{"formula": "Rb2OsO4", "sg": "I-42m", "xc": "MACE-MPA-0 (machine-learned potential)", "remark": "doubtful: it relaxed to a cell whose proportions differ from the given one's by over 8%", "single-crystal elastic constant C11 [GPa]": 32.74, "single-crystal elastic constant C12 [GPa]": 14.94, "single-crystal elastic constant C13 [GPa]": 7.94, "single-crystal elastic constant C33 [GPa]": 14.73, "single-crystal elastic constant C44 [GPa]": 0.29}
{"formula": "TlInF3", "sg": "#139", "xc": "SevenNet-l3i5 (machine-learned potential)", "single-crystal elastic constant C11 [GPa]": 85.22, "single-crystal elastic constant C12 [GPa]": 10.75, "single-crystal elastic constant C13 [GPa]": 21.33, "single-crystal elastic constant C33 [GPa]": 58.79, "single-crystal elastic constant C44 [GPa]": -2.55}
{"formula": "Pb8Te", "sg": "#139", "xc": "PET-MAD-S 1.6 (machine-learned potential)", "single-crystal elastic constant C11 [GPa]": 48.62, "single-crystal elastic constant C12 [GPa]": 37.51, "single-crystal elastic constant C13 [GPa]": 43.87, "single-crystal elastic constant C33 [GPa]": 43.54, "single-crystal elastic constant C44 [GPa]": 6.86}
{"formula": "Cs3CoH6", "sg": "#225", "xc": "SevenNet-0+D3(BJ) (machine-learned potential)", "single-crystal elastic constant C11 [GPa]": 19.05, "single-crystal elastic constant C12 [GPa]": 11.43, "single-crystal elastic constant C44 [GPa]": -23.78}
{"formula": "Ba2PtAl", "sg": "#160", "xc": "PET-MAD-S 1.6 (machine-learned potential)", "single-crystal elastic constant C11 [GPa]": 49.57, "single-crystal elastic constant C12 [GPa]": 25.59, "single-crystal elastic constant C13 [GPa]": 4.09, "single-crystal elastic constant C33 [GPa]": 23.82, "single-crystal elastic constant C44 [GPa]": -0.51}
{"formula": "InGaSbAlAs4", "sg": "#82", "xc": "PET-OMat-S+D3(BJ) (machine-learned potential)", "single-crystal elastic constant C11 [GPa]": 55.23, "single-crystal elastic constant C12 [GPa]": 47.57, "single-crystal elastic constant C13 [GPa]": 47.01, "single-crystal elastic constant C33 [GPa]": 82.45, "single-crystal elastic constant C44 [GPa]": -44.30, "maximum phonon frequency at Γ (simulation cell) [cm^-1]": 316.0}
{"formula": "TiTa5Ge3", "sg": "#146", "xc": "DFT (PBEsol)", "remark": "doubtful: the cell is unstable against strain in DFT", "single-crystal elastic constant C11 [GPa]": 177.4, "single-crystal elastic constant C12 [GPa]": 149.8, "single-crystal elastic constant C13 [GPa]": 152.4, "single-crystal elastic constant C33 [GPa]": 250.0, "single-crystal elastic constant C44 [GPa]": 67.97}
{"formula": "MnFeAl2", "sg": "I-4m2", "xc": "MACE-MPA-0 (machine-learned potential)", "remark": "doubtful: the cell is unstable against strain in DFT", "single-crystal elastic constant C11 [GPa]": 139.8, "single-crystal elastic constant C12 [GPa]": 139.6, "single-crystal elastic constant C13 [GPa]": 89.23, "single-crystal elastic constant C33 [GPa]": 161.9, "single-crystal elastic constant C44 [GPa]": 93.30}
{"formula": "CuSnSb", "sg": "#156", "xc": "SevenNet-l3i5 (machine-learned potential)", "single-crystal elastic constant C11 [GPa]": 45.93, "single-crystal elastic constant C12 [GPa]": 31.98, "single-crystal elastic constant C13 [GPa]": 22.78, "single-crystal elastic constant C33 [GPa]": 48.72, "single-crystal elastic constant C44 [GPa]": -4.04}
{"formula": "CaRuC", "sg": "#129", "xc": "hybrid DFT (HSE06)", "remark": "doubtful", "single-crystal elastic constant C11 [GPa]": 199.5, "single-crystal elastic constant C12 [GPa]": 78.46, "ν (Hill average)": 0.227}
{"formula": "Ti4N3", "sg": "R-3m", "xc": "DFT (PBEsol)", "remark": "doubtful: the cell is unstable against strain in DFT", "single-crystal elastic constant C11 [GPa]": 475.1, "single-crystal elastic constant C12 [GPa]": 124.1, "single-crystal elastic constant C13 [GPa]": 125.5, "single-crystal elastic constant C33 [GPa]": 451.6, "single-crystal elastic constant C44 [GPa]": -145.8}
{"formula": "Rb5CuSb2", "sg": "#166", "xc": "SevenNet-0 (machine-learned potential)", "single-crystal elastic constant C11 [GPa]": 28.86, "single-crystal elastic constant C12 [GPa]": 13.37, "single-crystal elastic constant C13 [GPa]": 9.27, "single-crystal elastic constant C33 [GPa]": 30.65, "single-crystal elastic constant C44 [GPa]": -0.31, "maximum phonon frequency at Γ (simulation cell) [cm^-1]": 235.9}
{"formula": "MnNiCd6", "sg": "#123", "xc": "PET-OMat-S (machine-learned potential)", "single-crystal elastic constant C11 [GPa]": 137.0, "single-crystal elastic constant C12 [GPa]": 50.12, "single-crystal elastic constant C13 [GPa]": 83.33, "single-crystal elastic constant C33 [GPa]": 102.8, "single-crystal elastic constant C44 [GPa]": 43.54, "maximum phonon frequency at Γ (simulation cell) [cm^-1]": 175.1}
{"formula": "In12SeS3", "sg": "#166", "xc": "PET-OMat-S (machine-learned potential)", "single-crystal elastic constant C11 [GPa]": 33.35, "single-crystal elastic constant C12 [GPa]": 15.41, "single-crystal elastic constant C13 [GPa]": 20.91, "single-crystal elastic constant C33 [GPa]": 44.09, "single-crystal elastic constant C44 [GPa]": 6.04, "maximum phonon frequency at Γ (simulation cell) [cm^-1]": 133.4}
{"formula": "Fr3As", "sg": "P63/mmc", "xc": "PET-MAD-S 1.6 (machine-learned potential)", "single-crystal elastic constant C11 [GPa]": 9.49, "single-crystal elastic constant C12 [GPa]": 26.72, "single-crystal elastic constant C13 [GPa]": 7.26, "single-crystal elastic constant C33 [GPa]": 38.92, "single-crystal elastic constant C44 [GPa]": 3.73}
{"formula": "Au7Ag6", "sg": "#166", "xc": "PET-OMat-S (machine-learned potential)", "single-crystal elastic constant C11 [GPa]": 130.0, "single-crystal elastic constant C12 [GPa]": 98.22, "single-crystal elastic constant C13 [GPa]": 76.68, "single-crystal elastic constant C33 [GPa]": 153.2, "single-crystal elastic constant C44 [GPa]": -3.69}
{"formula": "AgSnSb", "sg": "#216", "xc": "SevenNet-0 (machine-learned potential)", "single-crystal elastic constant C11 [GPa]": 59.98, "single-crystal elastic constant C12 [GPa]": 53.14, "single-crystal elastic constant C44 [GPa]": -1.11}
{"formula": "YNbSe4", "sg": "#88", "xc": "DFT (PBEsol)", "remark": "doubtful: the cell is unstable against strain in DFT", "single-crystal elastic constant C11 [GPa]": 87.58, "single-crystal elastic constant C12 [GPa]": 62.70, "single-crystal elastic constant C13 [GPa]": 42.42, "single-crystal elastic constant C33 [GPa]": 75.82, "single-crystal elastic constant C44 [GPa]": -1.42}
{"formula": "Hf2Sn", "sg": "#139", "xc": "PET-OMAD-S (machine-learned potential)", "single-crystal elastic constant C11 [GPa]": 126.0, "single-crystal elastic constant C12 [GPa]": 140.2, "single-crystal elastic constant C13 [GPa]": 78.05, "single-crystal elastic constant C33 [GPa]": 176.5, "single-crystal elastic constant C44 [GPa]": 88.39}
{"formula": "AgCuAl3", "sg": "#164", "xc": "SevenNet-l3i5 (machine-learned potential)", "single-crystal elastic constant C11 [GPa]": 111.8, "single-crystal elastic constant C12 [GPa]": 83.32, "single-crystal elastic constant C13 [GPa]": 62.83, "single-crystal elastic constant C33 [GPa]": 78.74, "single-crystal elastic constant C44 [GPa]": 22.00}
{"formula": "SiC2N4", "sg": "#224", "xc": "hybrid DFT (HSE06)", "single-crystal elastic constant C11 [GPa]": 113.1, "single-crystal elastic constant C12 [GPa]": 114.1, "single-crystal elastic constant C44 [GPa]": -1.00}
{"formula": "Hf3Ti2Sb3", "sg": "#193", "xc": "PET-OMat-S (machine-learned potential)", "single-crystal elastic constant C11 [GPa]": 163.5, "single-crystal elastic constant C12 [GPa]": 158.9, "single-crystal elastic constant C13 [GPa]": 54.26, "single-crystal elastic constant C33 [GPa]": 240.2, "single-crystal elastic constant C44 [GPa]": -7.82}
{"formula": "Cu3NiTe4", "sg": "#215", "xc": "hybrid DFT (HSE06)", "remark": "doubtful: the k-mesh, or the interpolation on it, may be too coarse", "single-crystal elastic constant C11 [GPa]": 38.38, "single-crystal elastic constant C12 [GPa]": 18.42, "single-crystal elastic constant C44 [GPa]": -97.93}
{"formula": "Ag3InTiSe4", "sg": "P-43m", "xc": "MACE-MPA-0 (machine-learned potential)", "single-crystal elastic constant C11 [GPa]": 43.07, "single-crystal elastic constant C12 [GPa]": 26.91, "single-crystal elastic constant C44 [GPa]": -8.59}
{"formula": "Ru3Ga", "sg": "#194", "xc": "DFT (r2SCAN)", "remark": "doubtful: the cell is unstable against strain in DFT", "single-crystal elastic constant C11 [GPa]": 255.7, "single-crystal elastic constant C12 [GPa]": 332.7, "single-crystal elastic constant C13 [GPa]": 201.5, "single-crystal elastic constant C33 [GPa]": 423.1, "single-crystal elastic constant C44 [GPa]": 34.51}
{"formula": "TiV2Sn", "sg": "#131", "xc": "DFT (PBEsol)", "remark": "doubtful: the cell is unstable against strain in DFT", "single-crystal elastic constant C11 [GPa]": 230.2, "single-crystal elastic constant C12 [GPa]": 86.92, "single-crystal elastic constant C13 [GPa]": 121.2, "single-crystal elastic constant C33 [GPa]": 240.8, "single-crystal elastic constant C44 [GPa]": -37.89}
{"formula": "TlTaF6", "sg": "Fm-3m", "xc": "SevenNet-l3i5 (machine-learned potential)", "single-crystal elastic constant C11 [GPa]": 30.61, "single-crystal elastic constant C12 [GPa]": 7.14, "single-crystal elastic constant C44 [GPa]": 0.06}
{"formula": "ZrRh5In4", "sg": "#123", "xc": "PET-OMAD-S (machine-learned potential)", "remark": "doubtful: the cell is unstable against strain in DFT", "single-crystal elastic constant C11 [GPa]": 152.8, "single-crystal elastic constant C12 [GPa]": 200.7, "single-crystal elastic constant C13 [GPa]": 126.2, "single-crystal elastic constant C33 [GPa]": 228.7, "single-crystal elastic constant C44 [GPa]": 70.42}
{"formula": "tetragonal YNbO4", "sg": "#88", "xc": "DFT (PBEsol)", "remark": "doubtful: the cell is unstable against strain in DFT", "single-crystal elastic constant C11 [GPa]": 255.4, "single-crystal elastic constant C12 [GPa]": 130.8, "single-crystal elastic constant C13 [GPa]": 68.33, "single-crystal elastic constant C33 [GPa]": 212.4, "single-crystal elastic constant C44 [GPa]": 32.99}
{"formula": "MgWO4", "sg": "I41/a", "xc": "DFT (r2SCAN)", "remark": "doubtful: the cell is unstable against strain in DFT", "single-crystal elastic constant C11 [GPa]": 159.2, "single-crystal elastic constant C12 [GPa]": 115.7, "single-crystal elastic constant C13 [GPa]": 82.14, "single-crystal elastic constant C33 [GPa]": 121.0, "single-crystal elastic constant C44 [GPa]": 5.21}
{"formula": "La2Rh2Pd", "sg": "#127", "xc": "DFT (PBEsol)", "remark": "doubtful: the cell is unstable against strain in DFT", "single-crystal elastic constant C11 [GPa]": 98.67, "single-crystal elastic constant C12 [GPa]": 139.4, "single-crystal elastic constant C13 [GPa]": 78.47, "single-crystal elastic constant C33 [GPa]": 134.9, "single-crystal elastic constant C44 [GPa]": 15.83}
{"formula": "ZrAu2Ga", "sg": "Fm-3m", "xc": "SevenNet-0 (machine-learned potential)", "single-crystal elastic constant C11 [GPa]": 118.2, "single-crystal elastic constant C12 [GPa]": 131.5, "single-crystal elastic constant C44 [GPa]": -31.03}